Calculated properties

MACE-MPA-0 (machine-learned potential) gives Rb in I4/mmm an energy relative to bcc of 0.00 meV/atom. hybrid DFT (HSE06) predicts that Nb in Fd3̄m (remark: doubtful: it includes the strain energy of another functional's geometry) has an energy relative to bcc of 125.0 meV/atom.